First-principles data

compound; symmetry; system; theory; result; measured
SrAuIn; Pnma; -; DFT (PBEsol); "density ρ 8.68 g/cm3; formation energy ΔE_cp relative to the most competing phases -39 meV per atom; DOS at E_F 0.43 per eV per atom"; -
defect chalcopyrite ZnGa2Se4; -; -; DFT (r2SCAN); "density ρ 5.10 g/cm3; formation energy ΔE_cp relative to the most competing phases -27 meV per atom; cohesive energy of the solid 3.23 eV per atom"; density = 5.1 g/cm³
PrNiBi; F-43m; -; hybrid DFT (HSE06); "density ρ 9.35 g/cm3; formation energy ΔE_cp relative to the most competing phases -8 meV per atom"; -
Ca4Zr4Ge7RuO28; P1; -; DFT (r2SCAN); "density ρ 4.42 g/cm3; formation energy ΔE_cp relative to the most competing phases 48 meV per atom; cohesive energy of the solid 5.86 eV per atom"; -
Heusler Pd2ZrIn; -; NM calculation; DFT (r2SCAN); "density ρ 9.75 g/cm3; cohesive energy of the solid 4.82 eV per atom; DOS at E_F 0.656 per eV per atom"; -
Au; Fm-3m; NM calculation; r2SCAN+rVV10; "density ρ 18.99 g/cm3; cohesive energy of the solid 3.81 eV per atom; DOS at E_F 0.268 per eV per atom"; "Au (Fm-3m): cohesive energy = 3.8 eV per atom (298 K); Au (fcc, Fm-3m): density = 19.32 g/cm³ (273 K)"
ZrGeTe; P4/nmm; -; r2SCAN+rVV10; "density ρ 7.07 g/cm3; formation energy ΔE_cp relative to the most competing phases -59 meV per atom; cohesive energy of the solid 5.10 eV per atom; DOS at E_F 0.18 per eV per atom"; density = 7.66 g/cm³ (tetragonal, X-ray density)
Ag2ZnSnS4; I-4; -; DFT (r2SCAN); "density ρ 4.77 g/cm3; formation energy ΔE_cp relative to the most competing phases -12 meV per atom; cohesive energy of the solid 3.28 eV per atom"; density = 4.822 g/cm³ (pirquitasite, calculated from X-ray cell, X-ray diffraction)
Ba2PO3N; Pnma; -; DFT (r2SCAN); "density ρ 5.44 g/cm3; formation energy ΔE_cp relative to the most competing phases -69 meV per atom; cohesive energy of the solid 5.56 eV per atom"; -
ScVMoO7; P-1; -; r2SCAN+U; "density ρ 3.26 g/cm3; formation energy ΔE_cp relative to the most competing phases 7 meV per atom"; -
Rb4Mn3F10; I4/mmm; -; r2SCAN+U; "density ρ 4.17 g/cm3; formation energy ΔE_cp relative to the most competing phases 0 meV per atom"; -
VMn2Al5; I4/mmm; -; DFT (r2SCAN); "density ρ 4.37 g/cm3; formation energy ΔE_cp relative to the most competing phases 31 meV per atom; cohesive energy of the solid 3.94 eV per atom; DOS at E_F 0.39 per eV per atom"; -